Computed values

Al3 As1 In3 Sb5 in Pmm2, +2% biaxial strain parallel to (001) by DFT-r2SCAN → first-shell Sb bond distance (max.) 2.825 Å, strain perpendicular to the (001) plane -2.076 %
S3 Sb4 Te3 in C2/m, external pressure of 3 GPa by PBE+D3(BJ) → first-shell Sb bond distance (max.) 3.020 Å, relative change in volume ΔV/V$_{0}$ -6.471 %
Ga1 In1 P1 Sb1 in Pmm2, +1.2% biaxial strain parallel to (100) by DFT-PBE → first-shell Sb bond distance (max.) 2.814 Å, strain perpendicular to the (100) plane -0.667 %
Br1 S1 Sb1 in Pnma, +1.2% biaxial strain parallel to (100) by PBE+D3(BJ) → first-shell Sb bond distance (max.) 2.953 Å, strain perpendicular to the (100) plane -1.014 %